We ran LAK on r2SCAN geometries on an O atom (bonded to 4 In at 2.17 to 2.28 Å) in amorphous indium gallium zinc oxide with an atomic ratio of In:Ga:Zn = 10:1:1 (defect-free, quenched sample 1) (remark: such values missed their lab check; a learned potential made the glass) and found that its ¹⁷O NMR quadrupolar coupling parameter C_Q is -1.19 MHz.
We ran r2SCAN on an O atom (bonded to 2 In and 1 Ga; 3.96 Å from the defect) at an O vacancy holding one H (charge +1; as H on metal; the missing O was bonded to 2 In and 1 Ga; nearest metals Ga at 1.8 Å, In at 2.2 Å, In at 2.4 Å, Ga at 3.4 Å and Zn at 3.5 Å) in amorphous In-Ga-Zn oxide (In:Ga:Zn = 3:1:2) (remark: such values missed their lab check; a learned potential made the glass; the sign means little, as η is near 1) and found that its ¹⁷O NMR quadrupolar coupling parameter C_Q is -5.29 MHz and its electric field gradient asymmetry parameter is 0.96.
When an O atom (bonded to 3 In and 1 Zn; 3.35 Å from the defect) at interstitial H (charge -1; as H on metal; nearest metals Zn at 1.6 Å, Zn at 1.7 Å, Zn at 3.0 Å, Ga at 3.1 Å and Zn at 3.2 Å) in amorphous InGaZnO4 is calculated with HSE06 on r2SCAN geometries (remark: such values missed their lab check; a learned potential made the glass; usually not the lowest form at this charge), the ¹⁷O NMR quadrupolar coupling parameter C_Q is 2.76 MHz.
When an O atom (neighbours Ga at 1.90 Å (which has 4 O), Ga at 1.93 Å (4 O), Ga at 1.99 Å (4 O); 2.31 Å from the defect) at an O vacancy holding one H (charge +1; as H on metal; the missing O was bonded to 3 Ga; nearest metals Ga at 1.7 Å, Ga at 2.0 Å, Ga at 2.0 Å, Ga at 2.9 Å and Ga at 3.1 Å) in Ga2O3 with an amorphous structure is calculated with r2SCAN (remark: such values missed their lab check; a learned potential made the glass; the sign means little, as η is near 1), the ¹⁷O NMR quadrupolar coupling parameter C_Q is 4.26 MHz and the electric field gradient asymmetry parameter is 0.98.
When an O atom (bonded to 4 Zn; 2.62 Å from the defect) at interstitial H (charge -1; as H on metal; nearest metals Zn at 1.7 Å, Zn at 1.7 Å, In at 2.6 Å, Zn at 2.8 Å and Zn at 3.0 Å) in amorphous In-Zn-O with In:Zn = 1:3 is calculated with r2SCAN (remark: such values missed their lab check; a learned potential made the glass; usually not the lowest form at this charge; includes a lasting rearrangement of the glass), the ¹⁷O NMR quadrupolar coupling parameter C_Q is 3.02 MHz and the electric field gradient asymmetry parameter is 0.59.
When an O atom (bonded to 2 In and 2 Zn; 3.28 Å from the defect) at an O vacancy (charge +2; the missing O was bonded to 2 In and 2 Zn; nearest metals Zn at 2.3 Å, In at 2.5 Å, In at 2.7 Å, Zn at 3.1 Å and Zn at 3.2 Å) in amorphous In-Zn-O with In:Zn = 1:1 is calculated with r2SCAN (remark: such values missed their lab check; a learned potential made the glass), the ¹⁷O NMR quadrupolar coupling parameter C_Q is 1.76 MHz and the electric field gradient asymmetry parameter is 0.77.
We ran r2SCAN on an O atom (bonded to 3 In; 3.98 Å from the defect) at interstitial H (charge +1; as a hydroxyl; nearest metals In at 2.6 Å, Ga at 2.6 Å, In at 2.7 Å, Ga at 2.8 Å and In at 2.8 Å) in amorphous indium gallium zinc oxide with an atomic ratio of In:Ga:Zn = 2:1:1 (remark: such values missed their lab check; a learned potential made the glass) and found that its ¹⁷O NMR quadrupolar coupling parameter C_Q is -2.77 MHz and its electric field gradient asymmetry parameter is 0.70.
We ran HSE06 on r2SCAN geometries on an O atom (bonded to 1 In and 3 Zn; to 3 Zn without the defect; 3.23 Å from the defect) at interstitial H (charge -1; as a hydroxyl; nearest metals Zn at 2.3 Å, Zn at 2.4 Å, Zn at 2.8 Å, Zn at 2.8 Å and In at 2.8 Å) in amorphous In-Ga-Zn oxide (In:Ga:Zn = 5:1:6) (remark: such values missed their lab check; a learned potential made the glass; it may ionize in a larger cell; metals trap two of the electrons, and in HSE06 such forms are almost never as stable as charge +1; includes a lasting rearrangement of the glass) and found that its ¹⁷O NMR quadrupolar coupling parameter C_Q is -2.07 MHz.
We ran HSE06 on r2SCAN geometries on an O atom (bonded to 1 In and 3 Zn at 1.84 to 2.21 Å) in amorphous indium gallium zinc oxide with an atomic ratio of In:Ga:Zn = 1:1:2 (defect-free, quenched sample 1) (remark: such values missed their lab check; a learned potential made the glass) and found that its ¹⁷O NMR quadrupolar coupling parameter C_Q is 2.67 MHz.
When an O atom (bonded to 3 In and 1 Ga at 1.93 to 2.61 Å) in amorphous indium gallium zinc oxide with an atomic ratio of In:Ga:Zn = 4:1:1 (defect-free, quenched sample 3) is calculated with HSE06 on r2SCAN geometries (remark: such values missed their lab check; a learned potential made the glass), the ¹⁷O NMR quadrupolar coupling parameter C_Q is 5.08 MHz.
When an O atom (bonded to 1 Ga and 2 Zn at 1.83 to 1.96 Å) in amorphous indium gallium zinc oxide with an atomic ratio of In:Ga:Zn = 4:2:3 (defect-free, quenched sample 5) is calculated with LAK on r2SCAN geometries (remark: such values missed their lab check; a learned potential made the glass), the ¹⁷O NMR quadrupolar coupling parameter C_Q is 4.80 MHz.
When an O atom (bonded to 2 In and 1 Ga at 1.89 to 2.10 Å) in amorphous In-Ga oxide (In:Ga = 1:1) (defect-free, quenched sample 2) is calculated with r2SCAN with semicore states (remark: such values missed their lab check; a learned potential made the glass), the ¹⁷O NMR quadrupolar coupling parameter C_Q is 4.13 MHz.